Simulation summary

Task: estimate the LAK ΔSCF on r2SCAN geometries result for an O atom (neighbours Ga at 1.84 Å (which has 5 O), Ga at 1.87 Å (5 O), In at 2.09 Å (4 O)) in low-density amorphous InGaZnO₄ (4.75 g/cm³) (pristine, quenched model 7) (remark: not checked against measurements; a learned potential made the glass).
Answer: ΔBE(O 1s) relative to the O mean in the defect-free film 0.19 eV